Calculated properties

We ran r2SCAN with semicore states on a Ga atom (bonded to 4 O at 1.83 to 1.87 Å) (the lower in coupling of 2 such) in amorphous InGaZnO4 of low density (4.75 g/cm³) (defect-free, quenched sample 6) (remark: such values missed their lab check; a learned potential made the glass) and found that its ⁷¹Ga quadrupolar coupling constant C_Q is 10.7 MHz.